First-principles data

[Tersoff (force field)] ordered Ge0.625Si0.375 [No. 156], +3% biaxial strain parallel to (0001): energy difference ΔE with respect to the unstrained lattice = 22.25 meV atom⁻¹, mean in-plane stress σ_∥ (positive = tensile) = 5.277 GPa
[r2SCAN+rVV10] NbScCa2O6 [No. 123] (remark: doubtful): hole effective mass (harmonic mean over directions) = 1.380 m₀
[PET-MAD-S 1.6 (machine-learned potential)] tin carbide [No. 160]: atomic volume = 16.1 Å^3/atom
[MACE-MPA-0 (machine-learned potential)] Cd2Mn3O5 [I4/mmm] (remark: without LO-TO splitting): highest optical phonon frequency at Γ = 432 cm⁻¹
[SevenNet-0 (machine-learned potential)] PbHgSSe [No. 25] (remark: without LO-TO splitting): highest optical phonon frequency at Γ = 192 cm⁻¹
[LAK] ordered Al0.5In0.5GaO3 [No. 164]: hole effective mass (harmonic mean over directions) = 2.071 m₀
[DFT (PBE)] Si5Ge7 [No. 8] (remark: doubtful: it includes the strain energy of another functional's geometry): E_f = 0.04 eV/atom
[DFT (PBEsol)] AlGaNSb [No. 156], using the GaAlNAs cell parameters: average DOS within approximately ±0.2 eV of the Fermi level = 0.323 states/eV per atom, mean Fermi speed = 5.384 10⁵ m/s